Crystal	Space group	Functional	Calculated minimum direct energy gap [eV]
HfZr2O6	I4/mmm, no. 139	GW (G0W0@PBEsol)	5.268